Calculated properties

We ran r²SCAN on MnSr₂O₃F (space group I4mm) and found that its FM stabilisation energy with both spin configurations on a common structure is -36.8 meV per magnetic atom, its shift in FM stabilisation energy relative to antiparallel order for each 1% of volume expansion is 5.45 meV per magnetic atom, its volume change on going from antiparallel to parallel spin order is 0.76 % and its ratio of magnetic moment magnitudes, parallel to antiparallel spin order is 1.04.
We ran r²SCAN on AuTi₂C MAX phase and found that its magnetization M is 0.00 Bohr magnetons per atom.
We ran PBE on SnCrF₄ (space group R3) and found that its max. atomic moment is 3.01 μB, its magnetization is 0.46 T and its E(lowest non-FM order) − E(FM) is 9 meV per magnetic atom.
When Sc₇As₃ (space group P6₃mc) is calculated with the learned potential PET-MAD, at its own relaxed structure and not DFT's, the V_0 (MLIP-relaxed structure) is 21.02 A^3/atom, the formation energy from a machine learning potential at its own optimized geometries is -1.001 eV/atom and the ΔE_MLIP vs. competing phases (all phases MLIP-relaxed) is 3 meV/atom.
We ran r²SCAN on cubic magnesium hexafluorozirconate and found that its density ρ is 3.01 g/cc, its decomposition energy (negative if stable) is -2 meV/atom and its cohesive energy is 5.54 eV/atom.
When SbBO₃ (space group Pbcm) is calculated with r2SCAN+rVV10, the mean atomic volume is 13.3 A^3/atom.
We ran r²SCAN on Ir₁₀B (space group P3m1) and found that its mean atomic volume is 13.6 A^3/atom.
We ran r²SCAN on Fe₃U₂Si₅ (space group Ibam) and found that its magnetization M is 0.00 Bohr magnetons per atom.
We ran r²SCAN on ReAg₃O₅ (space group R-3) and found that its mean atomic volume is 16.9 A^3/atom.
We ran HSE06 on double perovskite NbScCa₂O₆ and found that its calculated bandgap energy is 4.91 eV.
When Be₃RhNi₂ (space group P4/mmm) is calculated with r²SCAN, the formation enthalpy is -0.52 eV/atom.
When Ni₂RbF₆ (space group Fd-3m) is calculated with r2SCAN+U, the magnetization M is 0.33 Bohr magnetons per atom.
We ran r²SCAN on the (010) surface of NiSc (space group Cmcm) (no spin) and found that its electron work function is 3.23 eV.
We ran PBE on Cr6CSb2N (space group Fm-3m) (no spin) and found that its formation enthalpy is 0.06 eV/atom.
When O3-potassium chromium disulfide (share: 18) is calculated with HSE06 with 18% exact exchange, the E_g (HSE06, α = 18%) is 2.21 eV.
When NiCrO3 (space group P21/c) is calculated with r2SCAN+rVV10, the mean atomic volume is 9.3 A^3/atom.
When Rb2ReN3 (space group Cmcm) is calculated with PBE, the formation enthalpy is -0.30 eV/atom.
We ran PBE on SmSF (space group P4/nmm) and found that its G is 51 GPa and its modulus of elasticity is 132 GPa.
When SmCu5Sn (space group Pnma) is calculated with r²SCAN, the mean atomic volume is 15.5 A^3/atom.
When PtHgF₆ (space group C2/m) is calculated with r²SCAN, the density ρ is 7.35 g/cc, the decomposition energy (negative if stable) is 23 meV/atom and the cohesive energy is 2.99 eV/atom. Experimentally, PtHgF6 (LiSbF6 type, R-3) has a density of 7.55 g/cm³ (powder).
When Be₂NaBO₃F₂ (space group P6₃) is calculated with r²SCAN, the density ρ is 3.05 g/cc, the decomposition energy (negative if stable) is 75 meV/atom and the cohesive energy is 5.71 eV/atom.
We ran r²SCAN on lithium iron(III) oxide (space group Fd-3m) and found that its max. atomic moment is 3.88 μB, its magnetization is 0.00 T and its E(lowest non-FM order) − E(FM) is -15 meV per magnetic atom. Experimentally, LiFeO2 (tetragonal, I41/amd) has an ordered moment of 4.5 μB (for Fe, 77 K).
We ran HSE06 on SrTaF7 (space group Cmcm) and found that its calculated bandgap energy is 7.25 eV.
When Fe₅Mn₃As₄ (space group Pm) is calculated with r²SCAN, the max. atomic moment is 3.89 μB, the magnetization is 0.08 T, the absolute DOS spin polarization at E_F is 3 % and the E(lowest non-FM order) − E(FM) is -28 meV per magnetic atom.